DFT results

Within PBE, a V(Au)^{0} center in trigonal RbAu3O2 [P-3m1] (36 atoms/cell) is found to have a calculated widest gap near the Fermi level of 1.830 eV and a calculated gap between filled and empty levels of 0.000 eV. orthorhombic BaAg2TiSe4(001) [I222] (4.2 Å thick) was studied in LDA, where its electron affinity equals 4.2 eV. A (111) film of Au (about 9 Å thick) was studied in r²SCAN (remark: doubtful), where its density of states within about 0.2 eV of the Fermi level equals 0.373 states/eV per atom. Within PBEsol, the (110) surface of HfTaC2 [P4/mmm] (4.5 Å film) is found to have a surface energy of 2.1 J/m².